Calculated properties

fluorinated m-HfO2(001) with 7.6 bridging F/nm², surface Hf atom (bonded to 4 O and 2 F, and to F of the adsorbate; 1.1 Å below the adsorbate-free surface's top heavy atom; one of 2 alike) beside reacted hexafluorobutadiene (split into C4F5 (on Hf and O) and F (on Hf)), adsorption density 0.95 nm⁻² by r2SCAN on r2SCAN+rVV10 geometries (remark: one of several forms of this termination; the surface is metastable, as it has a lower form; other products may be lower) -> Bader charge of Hf (ground state) 2.67 e, Bader charge of Hf (with the core hole, counting its charge) 2.84 e, range of the initial-state Hf 4f7/2 shifts over the like atoms (highest less lowest) 0.21 eV